DFT results

When phosphorus substituted for nickel at the Σ11 (113)[1-10] symmetrical tilt grain boundary in fluorite-structured NiSi<sub>2</sub> (1 solute atom per 0.72 nm²) is calculated with r²SCAN (remark: not checked against measurements), the ΔE<sub>seg</sub> for the lowest-energy segregation site, bulk NiSi<sub>2</sub> substitutional reference (negative = attractive) is -1.52 eV.